- gas-phase reaction Zn(OiPr)2 → Zn(OiPr) + OiPr: PBE0-D3(BJ) Zn-O bond length to the leaving ligand in the reactant 1.759 Å, Wiberg-Mayer bond order to the leaving group (total) 0.48, relaxed force constant of the bond that breaks 352 N/m, q_Bader(leaving ligand) in the reactant -0.60 e, electronic dissociation energy to frozen fragments 357 kJ/mol
- gas-phase reaction Zn(NMe2)(OiPr) → Zn(NMe2) + OiPr: PBE0-D3(BJ) Zn-O bond length to the leaving ligand in the reactant 1.762 Å, Wiberg-Mayer bond order to the leaving group (total) 0.46, relaxed force constant of the bond that breaks 350 N/m, q_Bader(leaving ligand) in the reactant -0.62 e, electronic dissociation energy to frozen fragments 366 kJ/mol
- gas-phase reaction ZnCl(dmae) → ZnCl + dmae, dmae: 2-dimethylaminoethoxo: PBE0-D3(BJ) Zn-O bond length to the leaving ligand in the reactant 1.821 Å, Zn-N bond length to the leaving ligand in the reactant 2.155 Å, Wiberg-Mayer bond order to the leaving group (total) 0.53, q_Bader(leaving ligand) in the reactant -0.55 e, electronic dissociation energy to frozen fragments 427 kJ/mol